MS2 gives a Ru_Fe center in filled skutterudite LaFe4Sb12 (25% Ru) (remark: doubtful) a DOS near E_F (about ±0.4 eV) of 0.226 states/eV per atom and an electron spin polarization in an energy window around E_F of -69.34 %.

r2SCAN+rVV10 predicts that NbWMo2O8 (P1, No. 1) has a DOS near E_F (about ±0.4 eV) of 0.125 states/eV per atom.